Calculated properties

Crystal  Symmetry  Theory  Heat of formation [eV per atom]
Sn6GeSi5  P3m1  PET-MAD-S 1.6 (machine-learned potential)  0.15